{"formula": "monoclinic Ga₂O₃", "case": "C interstitial defect (Cᵢ), minimum-energy configuration at every charge state", "xc": "DD-r2SCAN", "remark": "not checked against measurements", "lowest eigenvalue of the elastic dipole tensor in charge state 0 (positive for lattice expansion) [eV]": 9.7, "middle principal value of the elastic dipole tensor Pij at q = 0 (positive = expands the crystal) [eV]": 14.3, "P1 in the 0 charge state (elastic dipole principal values ordered P1 ≥ P2 ≥ P3, positive for dilatation of the crystal) [eV]": 24.9}
{"formula": "rutile SnO2", "sg": "P42/mnm", "case": "Ga on Sn's site next to interstitial H, in its lowest form at each charge", "xc": "DD-r2SCAN", "remark": "not checked against measurements", "lowest eigenvalue of the elastic dipole tensor in charge state 0 (positive for lattice expansion) [eV]": -9.2, "middle principal value of the elastic dipole tensor Pij at q = 0 (positive = expands the crystal) [eV]": -7.0, "P1 in the 0 charge state (elastic dipole principal values ordered P1 ≥ P2 ≥ P3, positive for dilatation of the crystal) [eV]": 4.3}
{"formula": "4H-SiC", "sg": "P63mc", "case": "Cd on Si's site, in its lowest form at each charge", "xc": "r2SCAN meta-GGA", "remark": "not checked against measurements", "lowest eigenvalue of the elastic dipole tensor in charge state -1, with the Fermi level at the VBM (positive for lattice expansion) [eV]": 9.1, "middle principal elastic dipole moment at charge -1, Fermi level at VBM (sign convention: positive expands the crystal) [eV]": 15.9, "P_max(q = -1, EF = E_VBM), largest eigenvalue of the elastic dipole tensor (positive = expansion) [eV]": 20.7}
{"formula": "ordered Hf₀.₅Zr₀.₅O₂", "sg": "#7", "case": "Si substituting for Hf (Si(Hf)), ordered phase of the alloy, minimum-energy defect configuration at each q", "xc": "HSE06 hybrid DFT", "remark": "the supercell may bias an open shell's anisotropy; not checked against measurements", "lowest eigenvalue of the elastic dipole tensor in charge state +1, with the Fermi level at the VBM (positive for lattice expansion) [eV]": 1.8, "middle principal elastic dipole moment at charge +1, Fermi level at VBM (sign convention: positive expands the crystal) [eV]": 9.4, "P_max(q = +1, EF = E_VBM), largest eigenvalue of the elastic dipole tensor (positive = expansion) [eV]": 13.2}
{"formula": "beta-Si₃N₄", "sg": "#176", "case": "P-vacancy pair (P(Si)–V(N)), minimum-energy configuration at every charge state", "xc": "HSE06 hybrid DFT", "remark": "not checked against measurements", "lowest eigenvalue of the elastic dipole tensor in charge state +2, with the Fermi level at the VBM (positive for lattice expansion) [eV]": -13.9, "middle principal elastic dipole moment at charge +2, Fermi level at VBM (sign convention: positive expands the crystal) [eV]": -4.7, "P_max(q = +2, EF = E_VBM), largest eigenvalue of the elastic dipole tensor (positive = expansion) [eV]": 8.3}
{"formula": "monoclinic HfO₂", "case": "Fe substituting for Hf (Fe(Hf)), minimum-energy configuration at every charge state", "xc": "DD-r2SCAN", "remark": "the supercell may bias an open shell's anisotropy; not checked against measurements", "lowest eigenvalue of the elastic dipole tensor in charge state -2, with the Fermi level at the VBM (positive for lattice expansion) [eV]": -0.4, "middle principal elastic dipole moment at charge -2, Fermi level at VBM (sign convention: positive expands the crystal) [eV]": 2.1, "P_max(q = -2, EF = E_VBM), largest eigenvalue of the elastic dipole tensor (positive = expansion) [eV]": 10.1}
{"formula": "GaN", "case": "Y-vacancy pair (Y(Ga)–V(Ga)), in the lowest-lying minimum on its diffusion path", "xc": "DFT (PBEsol)", "remark": "a rival form or path lies close; not checked against measurements", "lowest eigenvalue of the elastic dipole tensor in charge state -3, with the Fermi level at the VBM (positive for lattice expansion) [eV]": -0.4, "middle principal elastic dipole moment at charge -3, Fermi level at VBM (sign convention: positive expands the crystal) [eV]": 17.5, "P_max(q = -3, EF = E_VBM), largest eigenvalue of the elastic dipole tensor (positive = expansion) [eV]": 21.4}
{"formula": "zinc-blende SiGe", "sg": "F-43m", "case": "P on Ge's site next to interstitial H, an ordered alloy, in its lowest form at each charge", "xc": "HSE06 hybrid DFT", "remark": "not checked against measurements", "lowest eigenvalue of the elastic dipole tensor in charge state 0 (positive for lattice expansion) [eV]": -1.8, "middle principal value of the elastic dipole tensor Pij at q = 0 (positive = expands the crystal) [eV]": -1.8, "P1 in the 0 charge state (elastic dipole principal values ordered P1 ≥ P2 ≥ P3, positive for dilatation of the crystal) [eV]": 3.0}
{"formula": "AlN", "case": "B-vacancy pair (B(Al)–V(Al)), minimum-energy configuration at every charge state", "xc": "r2SCAN meta-GGA", "remark": "not checked against measurements", "lowest eigenvalue of the elastic dipole tensor in charge state -3, with the Fermi level at the VBM (positive for lattice expansion) [eV]": -27.4, "middle principal elastic dipole moment at charge -3, Fermi level at VBM (sign convention: positive expands the crystal) [eV]": 6.4, "P_max(q = -3, EF = E_VBM), largest eigenvalue of the elastic dipole tensor (positive = expansion) [eV]": 12.7}
{"formula": "C", "sg": "#227", "case": "Ge-vacancy pair (Ge(C)–V(C)), minimum-energy configuration at every charge state", "xc": "DD-r2SCAN", "lowest eigenvalue of the elastic dipole tensor in charge state -1, with the Fermi level at the VBM (positive for lattice expansion) [eV]": -15.8, "middle principal elastic dipole moment at charge -1, Fermi level at VBM (sign convention: positive expands the crystal) [eV]": 28.3, "P_max(q = -1, EF = E_VBM), largest eigenvalue of the elastic dipole tensor (positive = expansion) [eV]": 34.6}
{"formula": "anatase TiO₂", "sg": "#141", "case": "Na interstitial defect (Naᵢ), in the lowest-lying minimum on its diffusion path", "xc": "DFT (PBEsol)", "remark": "not checked against measurements", "lowest eigenvalue of the elastic dipole tensor in charge state +1, with the Fermi level at the VBM (positive for lattice expansion) [eV]": 5.4, "middle principal elastic dipole moment at charge +1, Fermi level at VBM (sign convention: positive expands the crystal) [eV]": 7.0, "P_max(q = +1, EF = E_VBM), largest eigenvalue of the elastic dipole tensor (positive = expansion) [eV]": 16.6}
{"formula": "CuAu-I ordered In₀.₅Ga₀.₅As", "case": "Ga on the As site (Ga(As)), ordered phase of the alloy, minimum-energy defect configuration at each q", "xc": "HSE06 hybrid DFT", "remark": "not checked against measurements", "lowest eigenvalue of the elastic dipole tensor in charge state -1, with the Fermi level at the VBM (positive for lattice expansion) [eV]": -3.8, "middle principal elastic dipole moment at charge -1, Fermi level at VBM (sign convention: positive expands the crystal) [eV]": 3.4, "P_max(q = -1, EF = E_VBM), largest eigenvalue of the elastic dipole tensor (positive = expansion) [eV]": 5.6}